Calculated properties

DFT-r2SCAN predicts that EuHfSbO6 (No. 149) has a calculated band gap of 0.6 eV.
DFT-HSE06 gives Ca2CuZn2Sb3 (P63mc) a magnetic moment per atom of 0.0 Bohr magnetons per atom.
QSGW gives NaCaSb (F-43m) a minimum vertical gap Eg,dir in qsGW of 3.34 eV.
r²SCAN+rVV10 gives K2SiO3 (No. 63) a magnetic moment per atom of 0.0 Bohr magnetons per atom.
DFT-r2SCAN predicts that KBe4SbO7 (No. 216) has a calculated min. direct gap of 3.48 eV.
DFT-PBE predicts that ErV2B6 (No. 191) has a compression modulus of 238 GPa.
HSE06 with spin-orbit coupling gives Na3CuC4 (No. 160) an offset of the lowest direct bandgap above the fundamental bandgap (HSE06 hybrid functional with spin–orbit interaction) of 0.15 eV and a HSE06 band gap reduction due to spin-orbit coupling of 0.02 eV.
r²SCAN+U+rVV10 predicts that CsCrBr2Cl (No. 127) has a site magnetic moment (max.) of 3.52 μB, a magnetization of 0.00 T and an energy change from FM to the most stable non-FM ordering of -3 meV per magnetic atom.
vdW-DF-cx gives TlAu3Se2 (P-3m1) an enthalpy of formation of 0.0 eV atom⁻¹.
DFT-r2SCAN gives PbO (No. 129) an enthalpy of formation of -1.2 eV atom⁻¹. Experiment gives it a formation enthalpy of -219 kJ/mol, or -1.13 eV/atom (litharge, 298 K).
DFT-PBEsol predicts that NiRu3Rh2 (No. 189) has a magnetic moment per atom of 0.0 Bohr magnetons per atom.
DFT-r2SCAN predicts that MnCoNi2B4 (No. 25) has a compression modulus of 265 GPa.
DFT-r2SCAN predicts that Lu3AsTe2Cl2 (No. 65) has a cell volume per atom of 29 Å³/atom.
r²SCAN+U gives Li4Fe3O8 (No. 213) a cell volume per atom of 9 Å³/atom.
r²SCAN+rVV10 gives Na4BaP2 (No. 166) a magnetic moment per atom of 0.0 Bohr magnetons per atom.
DFT-PBE gives ThCr2Si2-type LaIr2Si2 a magnetic moment per atom of 0.0 Bohr magnetons per atom.